Formula & Symmetry & Case & Functional & Remark & Platinum-195 hyperfine interaction principal value of least magnitude [MHz] & Middle-magnitude principal ¹⁹⁵Pt HFCC [MHz] & Largest-magnitude principal value of the ¹⁹⁵Pt hyperfine tensor [MHz] & Core-polarization term of ¹⁹⁵Pt A_iso [MHz] \\
\hline
rutile TiO2 & P42/mnm & Pt on Ti's site, charge -1, spin 1/2, about D2h symmetry, nucleus: Pt with 6 O at 2.02 to 2.08 Å, part of the defect and with the most spin & DFT-HSE06 & transition-metal guests' couplings missed their lab check; much of the isotropic part may be the PAW potential's error; the orbital term is left out, and may be large & -15.1 & -515 & -679 & -982 \\